When SrLaSbTe (R3m) is calculated with r²SCAN+rVV10 shifted to the HSE06 gap, the index of refraction at 589 nm for light polarized perpendicular to the c-axis is 3.56 and the index of refraction for c-polarized light (589 nm) is 3.44.

We ran r2SCAN on Ca₂Pd₃GaSi₄ (P4̄m2) and found that its ε″ (interband, 0.5 eV) is 69, its ε″ (interband, 0.75 eV) is 45, its ε″ (interband, 1 eV) is 22, its ε″ (interband, 1.25 eV) is 23, its ε″ (interband, 1.5 eV) is 18 and its ε″ (interband, 2 eV) is 10.

When Tl₅NpO₆ (C2/m) is calculated with r2SCAN, the energy above hull (E_hull) is 60 meV per atom, the atomisation energy per atom is 4.15 eV atom⁻¹, the theoretical density is 9.54 g/cm³ and the energy of formation including the spin-orbit interaction is -1.466 eV atom⁻¹.

When K2AgVCl6 (I4/m) is calculated with r²SCAN+U+rVV10 shifted to the HSE06 gap, the photon energy at which the direct absorption coefficient reaches 1 μm⁻¹ is 2.95 eV, the calculated absorption edge offset above E_g is 0.06 eV, the photon energy at which the direct absorption coefficient reaches 10 μm⁻¹ is 3.01 eV, the direct-transition absorption coefficient α(589 nm) is 0.00 per μm and the ideal solar cell efficiency η (thickness L = 0.5 μm, direct absorption) is 4.7 %.

We ran r²SCAN+rVV10 on CH6Cl3HgN (P32) and found that its calculated bandgap is 2.43 eV.

When La₃Fe₂Si₂N₃ (I4/mmm) is calculated with r2SCAN, the mean ε2 over 800–2500 nm (interband only, no Drude term) is 8.0.

We ran r2SCAN on NbCrMnAl (F-43m) and found that its Fermi-level density of states is 0.024 per eV per atom.

We ran r2SCAN on ScPd₅Al (P4/mmm) and found that its shear modulus μ is 55.3 GPa, its Young's modulus is 148 GPa, its Poisson ratio (ν) is 0.34, its theoretical density is 9.00 g/cm³, its incompressibility K is 151 GPa and its A^U is 0.43.

When Ba2Sr(BO3)2 (C2/m) is calculated with r2SCAN, the ratio of bulk to shear moduli (K/G) is 2.39, the v_l is 5.07 km s⁻¹, the shear sound velocity is 2.63 km s⁻¹, the v_m is 2.94 km s⁻¹, the Debye temp. is 357 K and the minimum phonon thermal conductivity is 0.96 W/(m K).

When Ra₂PtThO₆ (Fm3̄m) is calculated with r²SCAN + spin-orbit coupling, the E_g (r2SCAN+SOC) is 2.48 eV.

We ran r²SCAN shifted to the HSE06 gap on Ba₂CePoO₆ (R3̄) and found that its n_∞ is 2.22, its electronic contribution to the dielectric constant is 4.93, its n at 589 nm is 2.33, its long-wavelength birefringence is 0.032, its refractive-index anisotropy at 589 nm is 0.031 and its ν_d is 13.

We ran r2SCAN on Ca2CuGa3 (Cm) and found that its shear modulus μ is 38.3 GPa, its Young's modulus is 94.6 GPa, its Poisson ratio (ν) is 0.24, its theoretical density is 4.83 g/cm³, its incompressibility K is 59.1 GPa and its A^U is 0.34.

When SrPd6Al4 (P-6m2) is calculated with r2SCAN, the avg. Bader vol. (Sr) is 17.4 Å^3, the avg. Bader vol. (Pd) is 22.2 Å^3 and the avg. Bader vol. (Al) is 8.0 Å^3.

We ran r²SCAN + spin-orbit coupling on Hf₂N₂Te (Immm) and found that its spin-orbit-induced spin splitting in the valence band is 0.00 meV, its spin-splitting parameter α of the valence band is 0.00 eV Å, its conduction-band spin splitting is 0.00 meV and its conduction band spin splitting parameter α_c is 0.00 eV Å.

We ran r²SCAN+rVV10 on C4H3BrN2O (P21/c) and found that its principal EFG component V_zz at the O site is -13.8 ×10²¹ V/m², its O quadrupolar asymmetry parameter η_Q is 0.47, its magnitude of the O quadrupole coupling constant is 8.53 MHz, its highest nuclear quadrupole resonance frequency of oxygen is 2.46 MHz, its principal EFG component V_zz at the Br site is 80.9 ×10²¹ V/m² and its Br quadrupolar asymmetry parameter η_Q is 0.04.

When InCrS3 (Cmc21) is calculated with r²SCAN+rVV10, the magnitude of the Cr quadrupole coupling constant is 3.32 MHz and the highest nuclear quadrupole resonance frequency of chromium is 1.74 MHz.

We ran r2SCAN on Na₂UTi₂S₆ (C2/m) and found that its saturation magnetic polarisation J_s is 0.20 T and its P(E_F) is 100 %.

When USnCl₆ (P3̄1c) is calculated with r²SCAN+U, the site-resolved magnetic moment (U) is 1.90 μ_B.

When La₃Ni₇Zn₂ (R3̄m) is calculated with r2SCAN, the atomic volume is 15.8 A^3/atom.

When Na₄SrSi₂Te₆ (C2) is calculated with r²SCAN+rVV10, the calculated minimum direct band gap with spin-orbit coupling is 2.22 eV.

When C₃₄H₂₆O₄ (P1̄) is calculated with r²SCAN+rVV10, the avg. Bader vol. (C) is 9.8 Å^3, the avg. Bader vol. (H) is 6.3 Å^3 and the avg. Bader vol. (O) is 17.5 Å^3.

We ran r2SCAN on La₂CuIn (Fm3̄m) and found that its n(La 5d) per atom summed over filled states is 2.1, its band center ε_5d − E_F of occupied La states is -1.74 eV, its n(La 4f) per atom summed over filled states is 0.1, its band center ε_4f − E_F of occupied La states is -1.06 eV, its n(Cu 3d) per atom summed over filled states is 9.7 and its band center ε_3d − E_F of occupied Cu states is -2.58 eV.

When RbK3Ag2Sb2 (Pm) is calculated with r²SCAN+rVV10, the atomic volume is 34.2 A^3/atom.

We ran r²SCAN+U on Pb₂VOF₆ (C2/c) and found that its energy above hull (E_hull) is 0.0 meV per atom, its theoretical density is 6.72 g/cm³ and its energy of formation including the spin-orbit interaction is -2.651 eV atom⁻¹.